{"formula": "Ge(111) with a Mo2C overlayer", "xc": "DFT-r2SCAN", "specific interfacial energy [J m-2]": 1.55}
{"formula": "6H-SiC(000-1) with a Ti3Ga overlayer", "xc": "DFT-r2SCAN", "specific interfacial energy [J m-2]": 0.32}